Calculated properties

[HSE06] α-GeSe, Zn dopant on a Ge site: distance from the Zn atom to its nearest neighbour, Se (charge 0) = 2.38 Å, displacement of the Zn atom from the lattice site (charge 0) = 0.82 Å, distance from the Zn atom to its nearest neighbour, Se (charge -2) = 2.60 Å, displacement of the Zn atom from the lattice site (charge -2) = 0.43 Å
[PBEsol on rescaled r²SCAN geometries] tungsten silicide (WSi2) in I4/mmm, freestanding (110) thin film (t = 0.68 nm), 3 atomic layers thick, top surface covered by an ordered oxygen overlayer at 5.6 atoms nm⁻², T = 300 K, current ∥ [1-1-1] (remark: not checked against measurements): ballistic conductance per width = 6.16 G₀/nm, ballistic conductance per cross-sectional area = 0.701 ×10¹⁵ S/m², ratio to the bulk's ballistic conductance per area = 4.18, ratio to the bulk's conductivity (at the same constant relaxation time) = 2.02, ratio to the clean film's ballistic conductance (along the same crystal direction) = 0.834